Simulation summary

Al₂CuRu (Fm3̄m, #225); r²SCAN; ΔEf: -0.5 eV/atom